otherwise adsorbate-free Si(001)(2×1), band of the Si-H stretch of SiH bonded to Ge and two Si (one mode per cell) at the reacting site before the step H* + Cl* → HCl(g) (at the two atoms of one dimer (Si-H and Ge-Cl)), 2.4 nm² cell | r²SCAN+rVV10 | wave number (harmonic) 2182 1/cm | anharmonic frequency (Morse estimate) 2102 1/cm | harmonic wavenumber ν̃ of the deuterated analogue (D instead of H) 1570 1/cm
gaseous CoHCl⁺, triplet, rearranged, cation of: chlorohydridocobalt | ωB97X-D3(BJ) | harmonic vibrational frequency of mode 1 of 3 (ascending order) 201 1/cm | harmonic vibrational frequency of mode 2 of 3 (ascending order) 541 1/cm | harmonic vibrational frequency of mode 3 of 3 (ascending order) 2925 1/cm
β-N$_4$Si$_3$, C$_{Si}$–C$_{Si}$ complex, charge -2, Cs symmetry, local vibrational mode: the 2nd highest of 3 found about its light atoms, in a phonon gap | r2SCAN meta-GGA (remark: its lab check passed, but had no case like this; further local modes may be missing) | wave number within the harmonic approximation 789 1/cm | harmonic frequency calculated in the 84-atom host supercell with one k-point 780 1/cm | harmonic frequency with both ¹²C atoms of the defect replaced by ¹³C 781 1/cm
N$_2$OSi$_2$ (Cmc2$_1$, orthorhombic), B$_{Si}$–H$_{i}$ complex, charge 0, C1 symmetry, local vibrational mode: the 2nd highest of 2, in a phonon gap | HSE06 at r²SCAN's lattice (remark: its lab check passed, but had no case like this) | wave number within the harmonic approximation 859 1/cm